Simulation summary

Compound  Case  Method  Remark  ETS − EIS, with the reactants adsorbed separately as the initial state [eV]
reaction Rh(EtCp)(cod)* + O* → Rh(EtCp)* + cyclo[CH(O)CH2CH2CHCHCH2CH2CH]* on Rh(100)  cod: 1,5-cyclooctadiene  optB88-vdW//rev-vdW-DF2  the same calculation in rev-vdW-DF2 missed its lab check; an adsorbed state has a lower form, perhaps behind a barrier; only an estimate, as no saddle converged  3.52
reaction Ru(acac)3* + O* → Ru(CH3C(O)CHC(CH2)O)(acac)2* + OH* on Ru(10-15) precovered with 5.9 O per nm²  1.69 nm² cell, acac: acetylacetonate  RPBE//rev-vdW-DF2  the layer rearranges into a higher form than its reference, and a lower one may exist; the search may have missed a lower arrangement of the layer  1.17